Simulation summary

Within r²SCAN+U, Mn<sub>2</sub>NbO<sub>3</sub>(PO<sub>4</sub>) [Cm] is found to have a phonon cut-off frequency ν<sub>max</sub> of 1112 cm⁻¹, a highest LO phonon frequency at Γ of 1112 cm⁻¹, a phonon band center of 413 cm⁻¹, a Debye temp. (from avg. phonon frequency) of 791 K, a maximum phonon gap width Δω<sub>max</sub> of 102 cm⁻¹ and an E<sub>ZPE</sub> of 76.7 meV atom⁻¹. Ag<sub>6</sub>Te<sub>2</sub>Se [C2/m] was studied in r²SCAN + SOC (remark: The undoped crystal's own electrons and holes change the coefficient by 10 μV/K or more up to 10¹⁹ per cm³ at 300 K, up to 10²⁰ at 600 K and up to 10²⁰ at 900 K, and the second set's often at heavier doping and lower temperature too. Those values, of which some even have their sign reversed, hang on the gap, and on giving electrons and holes the same relaxation time. r2SCAN usually makes a gap too narrow. HSE06 gives these bands a gap of 0.07 eV), where its σ<sub>3</sub>/τ (undoped, 300 K) equals 0.28 ×10¹⁸ per Ω m s, its σ<sub>3</sub>/τ (undoped, 600 K) equals 1.1 ×10¹⁸ per Ω m s and its σ<sub>3</sub>/τ (undoped, 900 K) equals 2.4 ×10¹⁸ per Ω m s. Within r²SCAN+rVV10, CrSBr [Pmmn] (at a temperature of 600 K) is found to have a median speed of heat-carrying phonons along the highest-κ direction of 2.4 km s⁻¹ and a median heat-carrier lifetime in the most thermally conductive direction of 5.9 ps. Sc<sub>2</sub>Zr<sub>5</sub>O<sub>13</sub> [R3] was studied in r²SCAN (remark: signs depend on the cell's orientation), where its piezoelectric modulus d<sub>11</sub> equals 0.2 pC/N, its piezoelectric modulus d<sub>14</sub> equals 0.5 pC/N, its piezoelectric modulus d<sub>15</sub> equals 0.7 pC/N, its piezoelectric modulus d<sub>22</sub> equals 0.1 pC/N, its piezoelectric modulus d<sub>31</sub> equals -0.5 pC/N and its piezoelectric modulus d<sub>33</sub> equals 2.9 pC/N.